Computed values

| compound | case | functional | remark | infrared intensity per cell for polarization perpendicular to the surface [km/mol] |
|---|---|---|---|---|
| (101) surface of α-cristobalite SiO2 with 4.9 Q³ silanols/nm² | band of the O-H stretch of weakly hydrogen-bonded OH bonded to Si (the higher in wavenumber of 2 such; 2 modes per cell) at the reacting site before the step O-H* + SiH3(NiPr2) → O-SiH3* + HNiPr2, 1.6 nm² cell | r2SCAN+rVV10 | not checked against measurements | 8.9 |